Simulation summary

According to r2SCAN, a Zn atom (bonded to 4 O; 3.34 Å from the defect) at an O vacancy holding one H (charge -1; as H on metal; the missing O was bonded to 2 In and 2 Zn; nearest metals Zn at 1.8 Å, In at 1.8 Å, Zn at 2.3 Å, In at 2.3 Å and Zn at 3.3 Å) in amorphous In-Zn oxide (In:Zn = 2:1) (remark: not checked against measurements; a learned potential made the glass; the structure isn't a minimum in HSE06; it may ionize in a larger cell; metals trap two of the electrons, and in HSE06 such forms are almost never as stable as charge +1; without the cell's charged background, about 0.2 eV higher per unit of positive charge; with the core hole its sign may differ) has a Zn 1s binding energy shift without final-state effects, relative to the Zn average in the defect-free film of 0.27 eV and an initial-state chemical shift of the Zn 1s XPS binding energy from the same atom's defect-free value of 0.07 eV.
At the r2SCAN level, a Zn atom (bonded to 4 O; 2.66 Å from the defect) at interstitial H (charge -1; as H on metal; nearest metals Zn at 1.6 Å, Zn at 1.7 Å, Zn at 2.7 Å, Zn at 2.9 Å and Zn at 3.0 Å) in non-crystalline Ga-Zn oxide of metal composition Ga:Zn = 1:5 (remark: not checked against measurements; a learned potential made the glass; usually not the lowest form at this charge; includes a lasting rearrangement of the glass; without the cell's charged background, about 0.2 eV higher per unit of positive charge; with the core hole its sign may differ) shows a Zn 1s binding energy shift without final-state effects, relative to the Zn average in the defect-free film of -0.19 eV and an initial-state chemical shift of the Zn 1s XPS binding energy from the same atom's defect-free value of -0.04 eV.
At the r2SCAN level, a Zn atom (bonded to 4 O; to 5 O without the defect; 2.45 Å from the defect) at an O vacancy holding one H (charge +1; as H on metal; the missing O was bonded to 3 In and 1 Zn; nearest metals In at 2.0 Å, In at 2.1 Å, Zn at 2.5 Å, In at 2.6 Å and Zn at 3.2 Å) in In-Ga-Zn oxide (amorphous, 2:1:3 metal atomic ratio) (remark: not checked against measurements; a learned potential made the glass; without the cell's charged background, about 0.2 eV higher per unit of positive charge; with the core hole its sign may differ) shows a Zn 1s binding energy shift without final-state effects, relative to the Zn average in the defect-free film of 0.19 eV and an initial-state chemical shift of the Zn 1s XPS binding energy from the same atom's defect-free value of 0.27 eV.
At the r2SCAN level, a Zn atom (bonded to 4 O; 3.07 Å from the defect) at an O vacancy holding one H (charge +1; as H on metal; the missing O was bonded to 1 In and 3 Zn; nearest metals Zn at 2.0 Å, In at 2.2 Å, Zn at 2.3 Å, In at 3.0 Å and Zn at 3.1 Å) in non-crystalline In-Zn oxide of metal composition In:Zn = 1:1 (remark: not checked against measurements; a learned potential made the glass; includes a lasting rearrangement of the glass; without the cell's charged background, about 0.2 eV higher per unit of positive charge; with the core hole its sign may differ) shows a Zn 1s binding energy shift without final-state effects, relative to the Zn average in the defect-free film of 0.12 eV and an initial-state chemical shift of the Zn 1s XPS binding energy from the same atom's defect-free value of -0.11 eV.
At the r2SCAN level, a Zn atom (bonded to 4 O; 3.62 Å from the defect) at an O vacancy (charge +2; the missing O was bonded to 4 Zn; nearest metals Zn at 1.5 Å, Zn at 1.9 Å, Zn at 2.8 Å, Zn at 2.9 Å and Zn at 3.0 Å) in non-crystalline In-Zn oxide of metal composition In:Zn = 1:3 (remark: not checked against measurements; a learned potential made the glass; includes a lasting rearrangement of the glass; without the cell's charged background, about 0.2 eV higher per unit of positive charge; with the core hole its sign may differ) shows a Zn 1s binding energy shift without final-state effects, relative to the Zn average in the defect-free film of -0.18 eV and an initial-state chemical shift of the Zn 1s XPS binding energy from the same atom's defect-free value of 0.02 eV.
According to r2SCAN, a Zn atom (bonded to 4 O; 2.72 Å from the defect) at an O vacancy (charge 0; the missing O was bonded to 2 In and 2 Zn; nearest metals In at 1.2 Å, Zn at 2.0 Å, In at 2.5 Å, Zn at 2.7 Å and Zn at 3.6 Å) in non-crystalline In-Zn oxide of metal composition In:Zn = 1:5 (remark: not checked against measurements; a learned potential made the glass; with the core hole its sign may differ) has a Zn 1s binding energy shift without final-state effects, relative to the Zn average in the defect-free film of 0.31 eV and an initial-state chemical shift of the Zn 1s XPS binding energy from the same atom's defect-free value of 0.32 eV.
According to r2SCAN, a Zn atom (bonded to 4 O; 3.73 Å from the defect) at interstitial H (charge -1; as H on metal; nearest metals Zn at 1.6 Å, Ga at 2.1 Å, Ga at 2.4 Å, Zn at 3.0 Å and Zn at 3.1 Å) in non-crystalline Ga-Zn oxide of metal composition Ga:Zn = 1:1 (remark: not checked against measurements; a learned potential made the glass; usually not the lowest form at this charge; without the cell's charged background, about 0.2 eV higher per unit of positive charge; with the core hole its sign may differ) has a Zn 1s binding energy shift without final-state effects, relative to the Zn average in the defect-free film of 0.27 eV and an initial-state chemical shift of the Zn 1s XPS binding energy from the same atom's defect-free value of -0.04 eV.